First-principles data

Ga$_2$Co$_2$Sc (space group I4/mmm, #139) by GGA-PBEsol -> formation enthalpy -0.36 eV atom⁻¹
GdLuTi4Ir4 (space group P4/nmm), 2 + 2 superlattice by r²SCAN -> formation enthalpy -0.89 eV atom⁻¹
NiAl2 (space group Fm-3m) by SCAN+rVV10 -> formation enthalpy -0.51 eV atom⁻¹
PdTa$_2$ (space group P4/nmm, #129) by r²SCAN -> formation enthalpy -0.27 eV atom⁻¹
CdNb$_2$Zr (space group P4$_2$/mmc, #131) by r2SCAN-L (remark: doubtful: it includes the strain energy of another functional's geometry) -> formation enthalpy 0.14 eV atom⁻¹
L12 Zn$_3$Ti (space group Pm-3m, #221) by HSE (remark: doubtful: it includes the strain energy of another functional's geometry) -> formation enthalpy -0.15 eV atom⁻¹
Mn$_4$NbTaHf$_2$ (space group P4/mmm, #123), 1:1 superlattice by r²SCAN -> formation enthalpy -0.04 eV atom⁻¹
Tl$_2$PbCaSe$_2$Br$_2$ (space group R3m, #160), 2:2 superlattice by r2SCAN+rVV10 -> formation enthalpy -1.26 eV atom⁻¹
Zn$_2$C (space group Fm-3m, #225) by GGA-PBEsol -> formation enthalpy 0.68 eV atom⁻¹
Rh$_2$HfAs$_2$ (space group P-3m1, #164) by r²SCAN -> formation enthalpy -0.73 eV atom⁻¹
VInO$_4$ (space group I4$_1$/a, #88) by GGA-PBEsol -> formation enthalpy -2.01 eV atom⁻¹
Pd$_4$TeS (space group P-6m2, #187), 1:1 superlattice by r²SCAN -> formation enthalpy -0.17 eV atom⁻¹